At the HSE03 level, the Ru-Al-Ga compound Ru2AlGa3 (C2, no. 5) (remark: doubtful: it includes the strain energy of another functional's geometry) shows a formation energy referenced to the Fddd phases of RuAl2 and RuGa2 of -5.301 meV atom⁻¹.